Ni₂CuAl₃ (No. 65)
functional: r2SCAN
magnetic moment: 0.00 μB/atom

Hf₂TaO₂N (No. 38)
functional: r2SCAN
atomic volume: 12.1 Å3/atom